First-principles data

Crystal  Symmetry  System  Theory  Density of states within about 0.4 eV of the Fermi level [states/eV per atom]
B2 ruthenium aluminide  Pm-3m  Pt_Al defect, substituted fraction x = 1/16  TM  0.791
Nb3SnS6  P6322  -  HISS  0.256
Al6Cu6Ti  C2/m  Zn_Al defect (site 2 of 3), substituted fraction x = 1/12  HSE06  0.264
Hf2NiSi2  P4/mbm  V_Si^{×} defect, supercell of 30 atoms  r2SCAN+rVV10  0.390
Nb2W2Se7Te  P1  S substituting for Se (site 3 of 7), 1 in 14  GFN1-xTB (tight binding)  0.633
delta′-dititanium nitride  -  -  SCAN+rVV10  0.452
AsNbPTa  P1  P_As^{×} defect (next to 2 Nb and 4 Ta), supercell of 24 atoms  PBEsol  0.219
Ga4InRhY  P4/mmm  Sn_Ga defect, substituted fraction x = 1/16  SCAN+rVV10  0.294